compound & space group & system & functional & Debye temperature from elastic wave velocities [K] & experiment \\
\hline
molybdenum monocarbide & #194 & on the lattice of MoN & HSE06 & 801.8 & unstrained MoC (phase not stated): Debye temperature = 620 K \\
CTa$_2$Zn & #166 & - & r²SCAN & 384.3 & - \\
GeMg$_2$S$_4$ & #164 & - & r²SCAN & 385.2 & - \\
Zr2B3 & Cmcm & - & r²SCAN & 797.5 & - \\